DFT results

[r2SCAN+U] GaVO4 (Cmcm, #63), temperature: 300: lattice thermal conductivity along the c axis at 300 K (BTE, r2SCAN+U) = 11.03 W/m-K